Computed values

Crystal & Case & Theory & Principal ¹³C hyperfine value (smallest in size) [MHz] & Principal ¹³C hyperfine value (middle in size) [MHz] & Principal ¹³C hyperfine value (largest in size) [MHz] & Core-polarization part of the isotropic ¹³C hyperfine coupling [MHz] \\
\hline
4H-carborundum & S(C)-Be(Si) pair, 4H polytype, charge +1, spin 1/2, on the hexagonal site of Si and the quasi-cubic site of C, about C1 symmetry, nucleus: C with 3 Si at 1.87 Å and 1 Be at 2.08 Å, with the most spin & hybrid DFT (HSE06) & 1.53 & 1.57 & 135 & -51.1 \\
diamond (carbon) & V(C)-S(C) pair, charge -1, spin 1/2, about D3d symmetry, nucleus: C with 4 C at 1.54 to 1.56 Å, 4.42 Å from the atom with the most spin, mean of 6 alike & hybrid DFT (HSE06) & 6.50 & 6.69 & 9.83 & -0.81 \\